Calculated properties

## SiFCH3_ads on tungsten (110)
rev-vdW-DF2 results
d_min(Si–W), adsorbate Si to surface W: 2.54 angstrom
d_min(F–W), adsorbate F to surface W: 2.29 angstrom
C–H bond length in the adsorbate: 1.10 angstrom
C–Si bond length in the adsorbate: 1.88 angstrom
Si–F bond length in the adsorbate: 1.78 angstrom